DFT results

Formula & Space group & Functional & Remark & Result & experimental value \\
\hline
ordered inverse spinel dimagnesium titanate & - & r²SCAN & - & ΔH_f -3.16 eV per atom & Mg2TiO4 (Fd-3m): formation enthalpy -2164 kJ/mol (298 K) \\
Re1 Si1 Ta1 & Ima2, no. 46 & r²SCAN & - & K_0 274 GPa & - \\
As1 Nb1 Ti1 & Pnma, no. 62 & r²SCAN & - & ΔH_f -0.82 eV per atom & - \\
Cs24 O24 Pr7 Sr1 & Cm, no. 8 & r2SCAN0 & 4f levels left out & calculated band-gap energy 1.52 eV & - \\